Tl3HoS3 [P21/m], (2 0 -1) facet
functional: r2SCAN+rVV10
surface energy: 0.28 J/m²

Co2GeP [P21/c]
functional: DFT-r2SCAN
bulk modulus: 193 GPa

Ag2HgSiSeS3 [Cm]
functional: DFT-HSE06
volume: 23.4 Å³ per atom

HfSnF6 [Fm-3m]
functional: DFT-r2SCAN
density: 4.00 g/cm³
energy above competing phases: 75 meV/atom
cohesive energy: 5.24 eV/atom